First-principles data

* Ti$_{2}$CS MAX phase: r2SCAN bulk modulus B 189 GPa [measured: bulk modulus 191 GPa (MAX phase)]
* Ca$_{2}$RhBi$_{2}$ (C2/m, #12): r2SCAN+rVV10 real part of the relative permittivity at 633 nm 4.3, imaginary part of the relative permittivity at 633 nm 11
* Y3Mg3Ir2Pd (P-62m): r2SCAN average Bader charge of Y 1.62 e, average Bader charge of Mg 1.42 e, average Bader charge of Ir -3.00 e, average Bader charge of Pd -3.12 e
* La$_{2}$AgIn$_{3}$ (P3m1, #156): r2SCAN colour parameter L* 82, color coordinate a* -6, CIE b* 7, C*$_{ab}$ 9
* C$_{11}$H$_{12}$N$_{4}$ (P-1, #2): r2SCAN+rVV10 splitting of the top two valence bands 0.15 eV
* Pd$_{2}$PtZn$_{9}$ (P-1, #2): r2SCAN principal component of the electric field gradient at the palladium site 2.67 ×10²¹ V/m², EFG asymmetry parameter η at the Pd site 0.84, unsigned quadrupole coupling constant (QCC) of Pd 42.6 MHz, maximum palladium nuclear quadrupole resonance (NQR) frequency 11.6 MHz
* Cs2Rb2P2O7 (C2/m): HSE06 calculated smallest direct band-gap energy E$_{g}$,dir 6.18 eV, calculated electronic band gap E$_{g}$ with SOC included 6.18 eV
* RbLiUCl$_{5}$ (C2/c, #15): r2SCAN+U shifted to the HSE06 gap RI at 589 nm (vibration direction 3° from a) 1.69, refractive index n$_{b}$ at 589 nm 1.69, refractive index (589 nm, nearly ⊥ ab plane) 1.70